Computed values

With PET-OMAD-S (machine-learned potential), we obtain for YSc2P3 (I4/mmm) a lowest optical-branch frequency at the BZ center (negative for an imaginary mode) of 103.8 cm^-1. With GGA-PBEsol, we obtain for NbV2Sn (Ama2) a lowest optical-branch frequency at the BZ center (negative for an imaginary mode) of 92.79 cm^-1. With GGA-PBEsol, we obtain for Sb2B2P3As (P3m1) a lowest optical-branch frequency at the BZ center (negative for an imaginary mode) of 18.35 cm^-1. Calculations on MnAl6Sn2 (P-62m) with GGA-PBEsol yield a lowest optical-branch frequency at the BZ center (negative for an imaginary mode) of 64.14 cm^-1. Calculations on TiCo2PtAl2 (Amm2) with PET-OMat-S (machine-learned potential) yield a lowest optical-branch frequency at the BZ center (negative for an imaginary mode) of 105.2 cm^-1. With GGA-PBEsol, we obtain for Cs2GeF6 (caesium hexafluorogermanate) (Fm-3m) a lowest optical-branch frequency at the BZ center (negative for an imaginary mode) of 61.02 cm^-1, an average ε∞ of 2.114, an orientationally averaged refractive index in the long-wavelength limit of 1.454 and a ne − no of 0.000. Calculations on UNi5 (F-43m) (+3% (001) biaxial strain, out-of-plane dimension fixed) with GAM yield a lowest optical-branch frequency at the BZ center (negative for an imaginary mode) of 101.3 cm^-1. Calculations on FePt3Zn2 (P4/mmm) with GGA-PBEsol yield a lowest optical-branch frequency at the BZ center (negative for an imaginary mode) of 80.88 cm^-1. With GGA-PBEsol, we obtain for Mg3MnO4 (Cmmm) (remark: not the ground state) a lowest optical-branch frequency at the BZ center (negative for an imaginary mode) of 155.2 cm^-1. With PET-MAD-S 1.6 (machine-learned potential), we obtain for Sc2NaAgTe4 (Ima2) a lowest optical-branch frequency at the BZ center (negative for an imaginary mode) of 30.28 cm^-1. With PET-OMat-S (machine-learned potential), we obtain for PdAuSi4 (P4/mmm) a lowest optical-branch frequency at the BZ center (negative for an imaginary mode) of 73.96 cm^-1. Calculations on C5H5BrNO4Re (P-1) (at 2 GPa) with r2SCAN+D3(BJ) yield a lowest optical-branch frequency at the BZ center (negative for an imaginary mode) of 29.03 cm^-1.